DFT results

With ωB97M-V//r2SCAN+rVV10, we obtain for TiCl4 on GaN(0001) with the top Ga atoms 75% NH2- and 25% NH3-covered (coverage 0.95 per nm², intact) (remark: not checked against measurements; the slab has an unscreened polarization field) an adsorbate binding energy E_b (more negative = stronger binding) of -0.49 eV.
With RPBE-D3//r2SCAN+rVV10, we obtain for Mo(CO)6 adsorbed on hydroxylated wurtzite ZnO(10-10), with 3.0 terminal OH, 3.0 bridging OH and 3.0 H2O per nm² (coverage 0.75 per nm², intact) (remark: not checked against measurements) an adsorbate binding energy E_b (more negative = stronger binding) of -0.48 eV.
With ωB97M-V//r2SCAN+rVV10, we obtain for HfCp2Me2 adsorbed on amorphous Si3N4 with 4.3 NH2 and 4.3 NH per nm² (coverage 0.86 per nm², intact) (remark: not checked against measurements; one small patch, and a learned potential made the glass; the surface is metastable, as it has a lower form) an adsorbate binding energy E_b (more negative = stronger binding) of -0.98 eV.
With r2SCAN+rVV10, we obtain for Cl2 on clean MgO(100) (coverage 0.71 per nm², intact) (remark: not checked against measurements) an adsorbate binding energy E_b (more negative = stronger binding) of -0.75 eV.